{"formula": "c-BN", "case": "B-site Ta (TaB)", "xc": "DD-RSH-CAM", "emission width at 300 K (electron capture at charge +2) [eV]": 0.61}
{"formula": "alpha-quartz SiO2", "sg": "P3_221, No. 154", "case": "O-site Se (SeO), net magnetization 1 μB (q = +1), 0 μB (q = 0)", "xc": "DD-r2SCAN", "remark": "such barriers missed their lab check, and real ones can be far lower", "classical capture barrier from the configuration-coordinate curves (hole capture at charge 0) [eV]": 1.87, "Marcus capture barrier (hole capture at charge 0) [eV]": 1.65}
{"formula": "an adlayer of atomic H on Ir(211)", "case": "1.09 nm² cell", "xc": "rev-vdW-DF2", "work function (0.9 per nm²) [eV]": 5.58, "mean Bader charge per adsorbate (0.9 per nm²) [e]": -0.16, "work function (5.5 per nm²) [eV]": 5.71, "mean Bader charge per adsorbate (5.5 per nm²) [e]": -0.14, "work function (9.1 per nm²) [eV]": 5.60, "mean Bader charge per adsorbate (9.1 per nm²) [e]": -0.12}
{"formula": "aqueous cleavage of the Zn-O bond of Zn(OH)(H2O)2-OGa(OH)2(H2O) (a cluster model of an oxide of In, Ga, Zn or Sn, such as IGZO or ITO) by HF with H3O⁺", "case": "explicit solvation by 3 extra waters, 1 molar etchant in preassociated form, bond from metal to entering group formed first", "xc": "LC-ωPBE-D3(BJ)/SMD//B3LYP-D4", "remark": "this method missed its lab check; includes the metal's uptake of water; the metal may hold too few waters; forms with a further bridge, which can be much lower, were left out", "Gibbs energy of the reactant complex relative to the separated reactants (25 °C) [kJ/mol]": -64.5, "Gibbs energy of the first transition state relative to the separated reactants (Zn-F forms, 25 °C) [kJ/mol]": -38.5, "Gibbs energy of the intermediate relative to the separated reactants (with the bond whole and a new group other than water on the metal, 25 °C) [kJ/mol]": -61.4, "Gibbs energy of the second transition state relative to the separated reactants (Zn-O breaks, 25 °C) [kJ/mol]": -46.5, "Gibbs energy of the product complex relative to the separated reactants (25 °C) [kJ/mol]": -59.5}
{"formula": "otherwise clean Si(001)-(2×1) surface", "case": "reaction SiHCl* → SiCl* + H* (decomposition of an adsorbed fragment; the group's H moves to a surface Si atom that is two bonds from its site) bridging the two atoms of one dimer (Si and Si), surface cell area 2.36 nm²", "xc": "transition-state theory on RPBE//r2SCAN+rVV10", "remark": "r2SCAN+rVV10 missed its lab check on barriers; the path was followed in a higher electronic state", "log10 of the rate constant of crossing the barrier in s⁻¹ (400 °C)": 7.0, "log10 of the rate constant of crossing the barrier in s⁻¹ (600 °C)": 8.4, "log10 of the rate constant of crossing the barrier in s⁻¹ (800 °C)": 9.4, "log10 of the rate constant of crossing the barrier in s⁻¹ (1000 °C)": 10.0}
{"formula": "gaseous RuI2(CO)3", "case": "name: tricarbonyldiiodoruthenium", "xc": "ωB97X-D3(BJ)", "largest C-Ru-I angle [degrees]": 99, "I-Ru-I angle [degrees]": 163}
{"formula": "atomic Si adsorbed on Ni/Si-terminated NiSi(010) (axes b < a < c)", "xc": "r2SCAN+rVV10//rev-vdW-DF2", "remark": "the same calculation in rev-vdW-DF2 missed its lab check", "formation energy (against SiH4(g) and H2(g)) [eV]": -0.50}
{"formula": "α-Al2O3 (surface orientation (0001), no adsorbates)", "case": "ordered monolayer of the thiol C11H24S (R-SH → RS* + H*, R = undecyl, H* on a surface anion)", "xc": "r2SCAN+rVV10 on rev-vdW-DF2 geometries", "remark": "this kind of calculation missed its lab check", "packing density with the lowest energy per molecule (out of 2.56, 3.41 and 5.11) [molecules/nm²]": 2.56}
{"formula": "CH2C(N)CH2O(ads) → CH2C(CH2)N(ads) + O(ads) on the Cu(111) surface", "xc": "r2SCAN+rVV10//rev-vdW-DF2", "remark": "not checked against measurements", "reaction energy (each species adsorbed separately) [eV]": 0.36}
{"formula": "amorphous In-Ga-Zn-O (In:Ga:Zn = 10:1:1)", "case": "O atom (neighbours In at 2.03 Å (which has 6 O), In at 2.04 Å (6 O), In at 2.05 Å (6 O); 3.25 Å from the defect) at interstitial H (charge -1; as H on metal; nearest metals In at 1.8 Å, In at 2.1 Å, Ga at 2.9 Å, In at 3.6 Å and In at 3.7 Å)", "xc": "LAK ΔSCF on r2SCAN geometries", "remark": "not checked against measurements; a learned potential made the glass; usually not the lowest form at this charge; without the cell's charged background, about 0.2 eV higher per unit of positive charge", "core-level O 1s binding-energy shift (relative to its element's mean in the defect-free film) [eV]": -0.87}
{"formula": "dissociation of gaseous AlCl2(OSiH3) into AlCl2 and SiH3O", "xc": "PBE0-D3(BJ)//ωB97X-D3(BJ)", "remark": "not checked against measurements", "bond dissociation energy at 0 K [eV]": 5.41}
{"formula": "bare (110) face of tungsten", "case": "HfI4 adsorbed on a full inhibitor layer of butanethiol (bound by BuSH → C4H9* + S* + ½ H2; 2.7 per nm²), less one molecule per cell,, 1.48 nm² surface unit cell", "xc": "rev-vdW-DF2//r2SCAN+rVV10", "remark": "not checked against measurements", "molecular adsorption energy (negative if bound) [eV]": -3.29}
{"formula": "monoclinic HfO2", "case": "O monovacancy adjacent to Hf-site Al (VO–AlHf), charge +1, on the O site with 3 Hf at 2.04 to 2.14 Å, atom: Al with 5 O at 1.83 to 2.06 Å, part of the defect", "xc": "r2SCAN ΔSCF", "remark": "such values missed their lab check, which had only other elements", "core-level Al 2p binding-energy shift (relative to Al on Hf's site at charge -1) [eV]": 0.43, "initial-state part of the Al 2p shift (relative to Al on Hf's site at charge -1) [eV]": 0.42, "final-state (screening) part of the Al 2p shift (relative to Al on Hf's site at charge -1) [eV]": 0.01}
{"formula": "anatase TiO2 with 1 Ce for Ti in 16 formula units", "case": "stress-free, space group C2, the ideal anatase cell's axes a ≤ b, single domain at 0 K and fixed strain", "xc": "DFT-PBEsol", "remark": "the same calculation in r2SCAN+rVV10 missed its lab check; the cell is polar, so this may be a frozen ferroelectric's response", "lowest principal static permittivity": 32.3, "middle principal static permittivity": 76.9, "highest principal static permittivity": 82.8}
{"formula": "amorphous InGaZnO4", "case": "O atom (neighbours Ga at 1.96 Å (which has 4 O), Ga at 2.00 Å (4 O), Ga at 2.02 Å (5 O), In at 2.17 Å (5 O); 2.41 Å from the defect) at an O vacancy (charge +2; the missing O was bonded to 1 In, 2 Ga and 1 Zn; nearest metals In at 2.3 Å, Zn at 2.3 Å, Ga at 2.4 Å, Ga at 2.7 Å and Ga at 2.9 Å)", "xc": "LAK ΔSCF on r2SCAN geometries", "remark": "not checked against measurements; a learned potential made the glass; includes a lasting rearrangement of the glass; without the cell's charged background, about 0.2 eV higher per unit of positive charge", "core-level O 1s binding-energy shift (relative to its element's mean in the defect-free film) [eV]": 1.05}
{"formula": "p(2×1)-O/Mo(110) (0.5 ML, threefold hollow)", "case": "surface Mo atom (bonded to H, O and 10 Mo, and to O of the adsorbate; 1.1 Å below the adsorbate-free surface's top heavy atom) beside the adsorbed product of the step MeOH → OMe* + H* (MeOH dissociates at a bond to H), surface coverage 0.89 nm⁻²", "xc": "r2SCAN ΔSCF on r2SCAN+rVV10 geometries", "remark": "the product may have lower forms", "core-level Mo 3d5/2 binding energy (from the Fermi level, calibrated to one measured line) [eV]": 228.23, "core-level Mo 3d5/2 binding-energy shift (relative to the substrate's own line) [eV]": 0.33, "initial-state part of the Mo 3d5/2 shift (relative to the substrate's own line) [eV]": 0.45, "final-state (screening) part of the Mo 3d5/2 shift (relative to the substrate's own line) [eV]": -0.12}